Computed values

crystal	symmetry	functional	result
La4RuZn	F-43m	r2SCAN meta-GGA	number of electrons per f.u. not assigned to any atom 0.03
orthorhombic CaSn2Sb2	Cmcm, #63	HSE06 hybrid DFT	computed E_g^SOC 0.00 eV
hexagonal InS	P6_3/mmc, #194	r2SCAN+rVV10 shifted to the HSE06 gap	long-wavelength limit of the optical refractive index n_∞ 2.55; high-frequency dielectric constant 6.52; RI at 589 nm 2.77; optical anisotropy Δn in the long-wavelength limit 0.128; double refraction for 589 nm light 0.238; absorption threshold for vertical transitions at α = 1 μm⁻¹ 1.77 eV
cubic Cs4SrPb3F12	Im-3m, #229	r2SCAN meta-GGA	mean Bader charge on cesium atoms 0.92 e; mean Bader charge on strontium atoms 1.69 e; mean Bader charge on lead atoms 1.58 e; mean Bader charge on fluorine atoms -0.84 e
monoclinic Ca2CeCl8	C2/m, #12	r2SCAN+SOC	spin splitting ΔE_VB 0.00 meV; valence-band spin-splitting coefficient α 0.00 eV Å; spin-orbit-induced spin splitting in the conduction band 0.00 meV; linear spin-splitting coefficient of the conduction band 0.00 eV Å
tetragonal Sc4OsHg3	P4/mmm, #123	r2SCAN meta-GGA	interband contribution to ε_2 at 0.5 eV 23; interband contribution to ε_2 at 0.75 eV 10; interband contribution to ε_2 at 1 eV 8.6; interband contribution to ε_2 at 1.25 eV 11; interband contribution to ε_2 at 1.5 eV 14; interband contribution to ε_2 at 2 eV 19
orthorhombic Mg3Ir2In	Cmmm, #65	r2SCAN meta-GGA	interband contribution to ε_2 at 0.5 eV 71; interband contribution to ε_2 at 0.75 eV 56; interband contribution to ε_2 at 1 eV 42; interband contribution to ε_2 at 1.25 eV 28; interband contribution to ε_2 at 1.5 eV 21; interband contribution to ε_2 at 2 eV 14
trigonal Tl3IBr2	P-3m1, #164	r2SCAN+rVV10	ΔE_f -0.85 eV atom⁻¹
rhombohedral NaZr2V3O12	R-3c, #167	r2SCAN meta-GGA	VB1–VB2 splitting 0.00 eV
Sr2GdCu2GaO7	Ima2	r2SCAN meta-GGA	computed minimum direct band gap 1.14 eV
Ti5CuSb2	I4/mcm	r2SCAN meta-GGA	Ti 3d projected DOS at the Fermi level (states/eV per Ti atom) 1.11; Cu 3d projected DOS at the Fermi level (states/eV per Cu atom) 0.19; Sb 5s projected DOS at the Fermi level (states/eV per Sb atom) 0.008; Sb 5p projected DOS at the Fermi level (states/eV per Sb atom) 0.059
monoclinic La6As2TeS3	C2/m, #12	r2SCAN+rVV10	reflectance dip wavelength 680 nm; reflectivity at the dip wavelength 8 %